Task: estimate the r2SCAN+U result for N<sub>3</sub>NpO<sub>11</sub>Rb in R-3c.
Answer: sizes of spin moments (with spin-orbit coupling, Np) 0.73 μB and net spin moment (with spin-orbit coupling) 0.94 μB per formula unit

Task: estimate the r2SCAN result for Co<sub>2</sub>CrW in P4/mmm.
Answer: sizes of spin moments (with spin-orbit coupling, Cr) 1.48 μB

Task: estimate the r2SCAN+U+rVV10 result for Cl<sub>6</sub>Ga<sub>2</sub>I<sub>2</sub>Mn in C2/m.
Answer: sizes of spin moments (with spin-orbit coupling, Mn) 4.51 μB and net spin moment (with spin-orbit coupling) 5.00 μB per formula unit

Q: What does r2SCAN give for Mn2Ir5ZnB2 in P4/mbm?
A: The sizes of spin moments (with spin-orbit coupling, Mn) is 3.99 μB.